r²SCAN gives V6Mo3Mn (P21/m) a computed band gap of 0.00 eV.

r²SCAN predicts that V2InC (P6_3/mmc) has a computed band gap of 0.00 eV.

HSE gives C5H11MnNO6 (Cc) a computed band gap of 4.96 eV.

HSE gives Rb4Cd2PbGe (Amm2) a computed band gap of 0.47 eV.

HSE gives K2Cu3(SeO3)4 (P-1) a computed band gap of 3.59 eV.

r²SCAN gives Ca3Cd2P4 (C2/m) a computed band gap of 0.00 eV.

r²SCAN predicts that Ca2YPt4Ga3 (P-4m2) has a computed band gap of 0.00 eV.

HSE gives PtAuTeO6 (C2/c) a computed band gap of 1.75 eV.

HSE predicts that LaAc2P3 (Immm) has a computed band gap of 0.41 eV.

r²SCAN gives YSc5Au6 (Immm) a computed band gap of 0.00 eV.

HSE predicts that HfTi3N4 (Pm-3m) has a computed band gap of 0.00 eV.

HSE gives MgZn2CrN4 (Pmn21) a computed band gap of 2.23 eV.

HSE gives Na2SrHgF8 (P2/m) a computed band gap of 1.02 eV.

HSE gives Tl2WOF5 (I4mm) a computed band gap of 2.83 eV.

HSE predicts that K6Ge2O7 (P21/c) has a computed band gap of 4.90 eV.

HSE predicts that CoIr3 (Pm-3m) has a computed band gap of 0.00 eV.